Computed values

Within r²SCAN+rVV10, NaSnAs (sodium tin arsenide) (P6$_{3}$mc, No. 186) is found to have a hole effective mass (harmonic mean over directions) of 0.334 mₑ.
Within DFT-PBEsol, the Ir-Rh-Zn compound IrRh$_{2}$Zn (Cmmm, No. 65) is found to have a density of states within about 0.2 eV of the Fermi energy of 0.863 states/eV per atom, a ⟨v$_{F}$⟩ of 4.415 10⁵ m/s, a G$_{H}$ of 123.2 GPa, a VRH Young's modulus of 320.6 GPa, a ν$_{VRH}$ of 0.301 and a v$_{L}$ (polycrystal) of 5.525 km s⁻¹.
B3N2As (C222) was studied in DFT-r2SCAN, where its cell volume per atom equals 8.3 Å³/atom.
Within SCAN, GaPbIO$_{6}$ (P312, No. 149) ((0001) in-plane biaxial strain of -0.5%) is found to have a cell volume per atom of 13.8 Å³/atom.